Calculated properties

[r2SCAN+U] double perovskite Sr2CoNbO6 (space group Fm-3m, No. 225): B/G = 1.61, longitudinal elastic wave velocity (vl) = 7.57 km/s, shear sound velocity = 4.42 km/s, mean acoustic wave velocity = 4.90 km/s, ΘD = 642 K, κL,min = 1.8 W m-1 K-1
[r²SCAN] Ag3BiS3 (space group R3c, No. 161): B/G = 3.21, longitudinal elastic wave velocity (vl) = 2.64 km/s, shear sound velocity = 1.24 km/s, mean acoustic wave velocity = 1.39 km/s, ΘD = 146 K, κL,min = 0.35 W m-1 K-1
[r²SCAN] NaAgF4 (space group I4/mcm, No. 140): B/G = 1.86, longitudinal elastic wave velocity (vl) = 4.08 km/s, shear sound velocity = 2.28 km/s, mean acoustic wave velocity = 2.54 km/s, ΘD = 320 K, κL,min = 0.86 W m-1 K-1
[r2SCAN+rVV10] C3H6AuIN2S (space group P21/c, No. 14): B/G = 2.22, longitudinal elastic wave velocity (vl) = 2.44 km/s, shear sound velocity = 1.30 km/s, mean acoustic wave velocity = 1.45 km/s, ΘD = 184 K, κL,min = 0.51 W m-1 K-1
[r²SCAN] ZrTaMn2 (space group P4/mmm, No. 123) (remark: metallic, and in good metals electrons carry most of the heat): B/G = 2.37, longitudinal elastic wave velocity (vl) = 5.31 km/s, shear sound velocity = 2.76 km/s, mean acoustic wave velocity = 3.09 km/s, ΘD = 372 K, κL,min = 0.99 W m-1 K-1
[r²SCAN] ZrTaSb (space group I4/mmm, No. 139) (remark: metallic, and in good metals electrons carry most of the heat): B/G = 2.96, longitudinal elastic wave velocity (vl) = 4.44 km/s, shear sound velocity = 2.14 km/s, mean acoustic wave velocity = 2.41 km/s, ΘD = 260 K, κL,min = 0.64 W m-1 K-1
[r²SCAN] Ti4Ga5Sn (space group P4/m, No. 83) (remark: metallic, and in good metals electrons carry most of the heat): B/G = 1.58, longitudinal elastic wave velocity (vl) = 5.60 km/s, shear sound velocity = 3.28 km/s, mean acoustic wave velocity = 3.64 km/s, ΘD = 428 K, κL,min = 1.1 W m-1 K-1
[r²SCAN] Fr3Ca2H7 (space group I4/mmm, No. 139): B/G = 1.49, longitudinal elastic wave velocity (vl) = 2.75 km/s, shear sound velocity = 1.64 km/s, mean acoustic wave velocity = 1.81 km/s, ΘD = 191 K, κL,min = 0.42 W m-1 K-1
[r²SCAN] YTaNbIr2 (space group I-4m2, No. 119) (remark: metallic, and in good metals electrons carry most of the heat): B/G = 2.92, longitudinal elastic wave velocity (vl) = 4.61 km/s, shear sound velocity = 2.24 km/s, mean acoustic wave velocity = 2.51 km/s, ΘD = 274 K, κL,min = 0.68 W m-1 K-1
[r²SCAN] Zr3FeRh2 (space group P4/mmm, No. 123) (remark: metallic, and in good metals electrons carry most of the heat): B/G = 3.49, longitudinal elastic wave velocity (vl) = 4.97 km/s, shear sound velocity = 2.26 km/s, mean acoustic wave velocity = 2.55 km/s, ΘD = 293 K, κL,min = 0.79 W m-1 K-1
[r2SCAN+rVV10] MgC2S2O6F6 (magnesium triflate) (space group R-3, No. 148): B/G = 1.21, longitudinal elastic wave velocity (vl) = 3.79 km/s, shear sound velocity = 2.38 km/s, mean acoustic wave velocity = 2.62 km/s, ΘD = 335 K, κL,min = 0.88 W m-1 K-1
[r²SCAN] Ba2In2O5 (space group C2/c): B/G = 2.14, longitudinal elastic wave velocity (vl) = 5.13 km/s, shear sound velocity = 2.75 km/s, mean acoustic wave velocity = 3.07 km/s, ΘD = 359 K, κL,min = 0.91 W m-1 K-1
[r²SCAN] La2Ir4InSn3 (space group P-4m2) (remark: metallic, and in good metals electrons carry most of the heat): B/G = 4.48, longitudinal elastic wave velocity (vl) = 3.89 km/s, shear sound velocity = 1.61 km/s, mean acoustic wave velocity = 1.83 km/s, ΘD = 194 K, κL,min = 0.51 W m-1 K-1
[r²SCAN] ScNi4Zn8 (space group I4/mmm, No. 139) (remark: metallic, and in good metals electrons carry most of the heat): B/G = 2.25, longitudinal elastic wave velocity (vl) = 5.17 km/s, shear sound velocity = 2.73 km/s, mean acoustic wave velocity = 3.05 km/s, ΘD = 383 K, κL,min = 1.1 W m-1 K-1
[r²SCAN] TiCoCu (space group Cmcm, No. 63) (remark: metallic, and in good metals electrons carry most of the heat): B/G = 2.33, longitudinal elastic wave velocity (vl) = 5.77 km/s, shear sound velocity = 3.02 km/s, mean acoustic wave velocity = 3.37 km/s, ΘD = 432 K, κL,min = 1.2 W m-1 K-1
[r²SCAN] GaPO4 (gallium phosphate) (space group I-4, No. 82): B/G = 1.31, longitudinal elastic wave velocity (vl) = 4.16 km/s, shear sound velocity = 2.56 km/s, mean acoustic wave velocity = 2.82 km/s, ΘD = 342 K, κL,min = 0.85 W m-1 K-1
[r²SCAN] Sc2ZrRh (space group P4/mmm, No. 123) (remark: metallic, and in good metals electrons carry most of the heat): B/G = 2.79, longitudinal elastic wave velocity (vl) = 4.93 km/s, shear sound velocity = 2.43 km/s, mean acoustic wave velocity = 2.73 km/s, ΘD = 298 K, κL,min = 0.74 W m-1 K-1
[r²SCAN] Gd3BiO3 (space group C2/m): B/G = 2.23, longitudinal elastic wave velocity (vl) = 4.21 km/s, shear sound velocity = 2.23 km/s, mean acoustic wave velocity = 2.49 km/s, ΘD = 275 K, κL,min = 0.66 W m-1 K-1
[r²SCAN] Ti5Re24 (space group I-43m) (remark: metallic, and in good metals electrons carry most of the heat): B/G = 3.32, longitudinal elastic wave velocity (vl) = 5.11 km/s, shear sound velocity = 2.37 km/s, mean acoustic wave velocity = 2.67 km/s, ΘD = 321 K, κL,min = 0.89 W m-1 K-1
[r2SCAN+rVV10] Sr2OTe (space group P4/nmm): B/G = 2.33, longitudinal elastic wave velocity (vl) = 3.97 km/s, shear sound velocity = 2.07 km/s, mean acoustic wave velocity = 2.32 km/s, ΘD = 231 K, κL,min = 0.50 W m-1 K-1
[r²SCAN] Zn4O(AsO4)2 (space group P21/c, No. 14): B/G = 2.66, longitudinal elastic wave velocity (vl) = 5.59 km/s, shear sound velocity = 2.80 km/s, mean acoustic wave velocity = 3.14 km/s, ΘD = 409 K, κL,min = 1.2 W m-1 K-1
[r2SCAN+rVV10] Ba2TiSe4 (space group I4/mmm, No. 139): B/G = 2.07, longitudinal elastic wave velocity (vl) = 4.12 km/s, shear sound velocity = 2.23 km/s, mean acoustic wave velocity = 2.49 km/s, ΘD = 242 K, κL,min = 0.51 W m-1 K-1
[r²SCAN] Ba3Sr3Ca2 (space group Immm) (remark: metallic, and in good metals electrons carry most of the heat): B/G = 2.29, longitudinal elastic wave velocity (vl) = 2.54 km/s, shear sound velocity = 1.33 km/s, mean acoustic wave velocity = 1.49 km/s, ΘD = 115 K, κL,min = 0.20 W m-1 K-1
[r2SCAN+rVV10] C12H18N4 (space group P21/c, No. 14): B/G = 2.43, longitudinal elastic wave velocity (vl) = 3.79 km/s, shear sound velocity = 1.95 km/s, mean acoustic wave velocity = 2.19 km/s, ΘD = 321 K, κL,min = 1.0 W m-1 K-1